DFT results

Calculations on Al substituting for Hf (Al_Hf) in monoclinic HfO2 (charge 0, spin 1/2, about C1 symmetry, nucleus: O with 1 Al at 2.10 Å and 2 Hf at 2.29 Å, with the most spin) with PBEsol on HSE06 geometries (remark: a lower, rearranged state exists) yield an isotropic ¹⁷O hyperfine coupling a of -23.9 MHz, an axial ¹⁷O hyperfine coupling b (A∥ = a + 2b) of -87.3 MHz, a quadrupole coupling eQVzz/h of ¹⁷O of -8.70 MHz and a net spin on the atom (in its Voronoi cell) of 0.603 electrons.

Calculations on Pt substituting for Si (Pt_Si) in α-quartz SiO2 in P3221, trigonal (charge +1, spin 1/2, about C2 symmetry, nucleus: O with 2 Si at 1.60 to 1.61 Å, 4.27 Å from the atom with the most spin, mean of 2 alike) with HSE06 (remark: the ground state is unsure) yield an isotropic ¹⁷O hyperfine coupling a of -4.30 MHz, an axial ¹⁷O hyperfine coupling b (A∥ = a + 2b) of -2.96 MHz, a quadrupole coupling eQVzz/h of ¹⁷O of -5.10 MHz, a field-gradient asymmetry η of 0.13, a net spin on the atom (in its Voronoi cell) of 0.015 electrons and a net s spin on the atom (in its PAW sphere) of 0.001 electrons.